Simulation summary

Rh diffusion along the (10-11)[1-210] symmetric tilt grain boundary in hcp Ru | PBEsol (remark: the same calculation in r2SCAN missed its lab check) | energy of substitutional Rh above the most favourable Rh configuration there: 0.00 eV | energy of the Rh_Ru–V_Ru pair relative to the most stable Rh state there: 2.03 eV